Simulation summary

At the GGA-PBE level, C2 Si1 Ti1 in P6$_3$mc (under biaxial strain of -1.5% in the (0001) plane) shows a unit-cell edge length a of 3.188 angstrom, a c of 10.55 angstrom, a density ρ of 3.576 g/cm3, an average nearest-neighbor distance ⟨d$_{NN}$⟩ of 1.918 angstrom, a smallest first-neighbour distance of titanium of 1.975 angstrom and a longest Ti bond length in the first coordination shell of 2.122 angstrom. According to GGA-PBE, C6 Nb1 Ta5 in Pmmm (under biaxial strain of +3% in the (001) plane) has a unit-cell edge length a of 3.257 angstrom, a b lattice parameter of 4.617 angstrom, a c of 9.354 angstrom, a density ρ of 12.63 g/cm3, an average nearest-neighbor distance ⟨d$_{NN}$⟩ of 2.250 angstrom and a smallest first-neighbour distance of carbon of 2.243 angstrom.